Calculated properties

We ran r²SCAN on TiAu12 (Im-3, #204) and found that its total magnetic moment per atom is 0.00 μB per atom. When KCu2AsS4 (P3121) is calculated with HSE06, the total magnetic moment per atom is 0.00 μB per atom. When Bi3HfTiTa11O36 (P1) is calculated with r²SCANh, the total magnetic moment per atom is 0.00 μB per atom. We ran PBEsol on NiCd2 (I4/mcm, #140) and found that its total magnetic moment per atom is 0.00 μB per atom. When Ca4GeSe5 (P21/m) is calculated with r²SCAN, the total magnetic moment per atom is 0.00 μB per atom. When IrVO4 (I41md) is calculated with HSE06, the total magnetic moment per atom is 0.33 μB per atom. When MgCu3Zn3 (I-43m, #217) is calculated with r²SCAN, the total magnetic moment per atom is 0.00 μB per atom. We ran r²SCAN+rVV10 on AlSbO4 (P2/c) and found that its total magnetic moment per atom is 0.00 μB per atom. When CoMn2AuO6 (C2/m, #12) is calculated with r²SCAN+U (remark: the magnetic order is undecided), the total magnetic moment per atom is 0.00 μB per atom. We ran r²SCAN on Co2Ge3Te (P21/c) and found that its total magnetic moment per atom is 0.17 μB per atom. When Zr2ZnN (C2/m, #12) is calculated with LDA, the total magnetic moment per atom is 0.00 μB per atom. When Sr16CuHf15O45F3 (R3, #146) is calculated with r²SCAN, the total magnetic moment per atom is 0.00 μB per atom. We ran r²SCAN on Mn7Si12 (I4_122, #98) (remark: the magnetic order is undecided) and found that its total magnetic moment per atom is 0.00 μB per atom. We ran r²SCAN on Be12GeSi8B3C9N3 (P31m, #157) and found that its total magnetic moment per atom is 0.00 μB per atom. We ran r²SCAN on BiIn2O3F3 (P2/c, #13) and found that its total magnetic moment per atom is 0.00 μB per atom. We ran r²SCAN+rVV10 on Nb3TeI7 (P3m1) and found that its total magnetic moment per atom is 0.00 μB per atom.